Computed values

formula & space group & functional & result & lab value \\
\hline
In$_6$AsSb$_5$ & Cm, #8 & PBE+D3 & volume 34.7 Å³/atom & - \\
sylvite (potassium chloride) & - & HSE06@PBE & theoretical band gap 6.48 eV & band gap 8.4 eV (direct) \\